Computed values

With PBE0-D3(BJ)//ωB97X-D3(BJ), we obtain for the gas-phase dissociative ionization e⁻ + CH2OMe → CH3OCH + H⁺ + 2 e⁻ (parent molecule: methoxymethyl radical) (remark: not checked against measurements) an E_th (thermochemical, 0 K) of 17.23 eV. Calculations on the gas-phase dissociative electron attachment e⁻ + PEt3 → PEt2 + C2H5⁻ with ωB97M-V//ωB97X-D3(BJ) (remark: not checked against measurements) yield an E_th (thermochemical, 0 K) of 3.28 eV. Calculations on the gas-phase dissociative ionization e⁻ + Cu(allyl)2 → Cu(allyl) + allyl⁺ + 2 e⁻ with r2SCAN-D4//ωB97X-D3(BJ) (remark: not checked against measurements) yield an E_th (thermochemical, 0 K) of 10.10 eV. Calculations on the gas-phase dissociative ionization e⁻ + AsH2(OEt) → AsH(OEt) + H⁺ + 2 e⁻ with PBE0-D3(BJ)//ωB97X-D3(BJ) (remark: not checked against measurements) yield an E_th (thermochemical, 0 K) of 16.51 eV. Calculations on the gas-phase dissociative ionization e⁻ + SbH2(SMe) → SbH2⁺ + SMe + 2 e⁻ with B2GP-PLYP-D3(BJ)//ωB97X-D3(BJ) (remark: not checked against measurements) yield an E_th (thermochemical, 0 K) of 10.95 eV. Calculations on the gas-phase ion-pair formation e⁻ + MoO2(acac)2 → MoO2(acac)⁺ + acac⁻ + e⁻ (acac: acetylacetonato) with ωB97M-V//ωB97X-D3(BJ) (remark: not checked against measurements) yield an E_th (thermochemical, 0 K) of 7.60 eV. With PBE0-D3(BJ)//ωB97X-D3(BJ), we obtain for the appearance of O⁺ from gaseous NbO(OH)3 under electron impact (co-products: Nb(OH)3 + 2 e⁻) (remark: not checked against measurements; a ground state's spin is unsure) an E_th (thermochemical, 0 K) of 21.69 eV. Calculations on the gas-phase dissociative ionization e⁻ + InH(NMe2) → InH⁺ + NMe2 + 2 e⁻ with ωB97M-V//ωB97X-D3(BJ) (remark: not checked against measurements) yield an E_th (thermochemical, 0 K) of 9.07 eV. Calculations on dissociative electron capture by gaseous GeH3(SiH3) to form the GeH3⁻ anion and neutral SiH3 with r2SCAN-D4//ωB97X-D3(BJ) (remark: not checked against measurements) yield an E_th (thermochemical, 0 K) of 1.35 eV. Calculations on the gas-phase dissociative electron attachment e⁻ + Sn(OMe) → Sn + OCH3⁻ with PBE0-D3(BJ)//ωB97X-D3(BJ) (remark: not checked against measurements; an atom's spin-orbit lowering may be too small) yield an E_th (thermochemical, 0 K) of 1.62 eV. Calculations on dissociative electron capture by gaseous NiCl2(AsH3) to form the NiCl2⁻ anion and neutral AsH3 with r2SCAN-D4//ωB97X-D3(BJ) (remark: not checked against measurements) yield an E_th (thermochemical, 0 K) of -1.96 eV. With ωB97M-V//ωB97X-D3(BJ), we obtain for the gas-phase dissociative electron attachment e⁻ + AlMe(vinyl) → AlMe + C2H3⁻ (remark: not checked against measurements) an E_th (thermochemical, 0 K) of 1.42 eV. With PBE0-D3(BJ)//ωB97X-D3(BJ), we obtain for the reaction SO2(OH)(g) + e⁻ → SO2⁺(g) + OH(g) + 2e⁻ (remark: not checked against measurements) an E_th (thermochemical, 0 K) of 13.57 eV. Calculations on dissociative electron capture by gaseous TaCl5(NH3) to form the TaCl5⁻ anion and neutral NH3 with PBE0-D3(BJ)//ωB97X-D3(BJ) (remark: not checked against measurements) yield an E_th (thermochemical, 0 K) of -1.31 eV. With ωB97M-V//ωB97X-D3(BJ), we obtain for the gas-phase dissociative electron attachment e⁻ + SiMe2(NH2) → SiMe(NH2) + CH3⁻ (remark: not checked against measurements) an E_th (thermochemical, 0 K) of 1.91 eV. Calculations on the gas-phase ion-pair formation e⁻ + Se(OH)(OiPr) → Se(OH)⁻ + OiPr⁺ (rearranged) + e⁻ with r2SCAN-D4//ωB97X-D3(BJ) (remark: not checked against measurements) yield an E_th (thermochemical, 0 K) of 6.37 eV. With PBE0-D3(BJ)//ωB97X-D3(BJ), we obtain for the reaction Hf(SH)2(g) + e⁻ → Hf(SH)⁺(g) + SH(g) + 2e⁻ (remark: not checked against measurements) an E_th (thermochemical, 0 K) of 10.72 eV. With ωB97M-V//ωB97X-D3(BJ), we obtain for the gas-phase dissociative ionization e⁻ + NHSiMe3 → (CH3)2SiNH + CH3⁺ + 2 e⁻ (parent molecule: trimethylsilylaminyl radical) (remark: not checked against measurements) an E_th (thermochemical, 0 K) of 11.55 eV. Calculations on the electron-induced dipolar dissociation of gaseous SeBr3 into Br⁻ and SeBr2⁺ with ωB97M-V//ωB97X-D3(BJ) (remark: not checked against measurements) yield an E_th (thermochemical, 0 K) of 6.27 eV. With ωB97M-V//ωB97X-D3(BJ), we obtain for H atom elimination from SiH2ClBr upon gas-phase electron capture to leave the SiHClBr⁻ anion (remark: not checked against measurements) an E_th (thermochemical, 0 K) of 1.32 eV. With PBE0-D3(BJ)//ωB97X-D3(BJ), we obtain for dissociative electron capture by gaseous CO(OH)2 to give C(OH)2 + O⁻ (parent molecule: carbonic acid) (remark: not checked against measurements) an E_th (thermochemical, 0 K) of 5.44 eV. With r2SCAN-D4//ωB97X-D3(BJ), we obtain for the gas-phase dissociative ionization e⁻ + NiCl2(thf) → NiCl2 + THF⁺ + 2 e⁻ (thf: tetrahydrofuran) (remark: not checked against measurements) an E_th (thermochemical, 0 K) of 9.90 eV. Calculations on the gas-phase dissociative ionization e⁻ + Ni(CO)2(PF3) → Ni(CO)(PF3)⁺ + CO + 2 e⁻ with ωB97M-V//ωB97X-D3(BJ) (remark: not checked against measurements; far from the other functionals; the double hybrid and the other functionals disagree) yield an E_th (thermochemical, 0 K) of 8.60 eV. With CCSD(T)//ωB97X-D3(BJ), we obtain for the gas-phase dissociative electron attachment e⁻ + TiCl(OMe) → Ti(OMe) + Cl⁻ (remark: not checked against measurements; a ground state's spin is unsure) an E_th (thermochemical, 0 K) of 1.92 eV.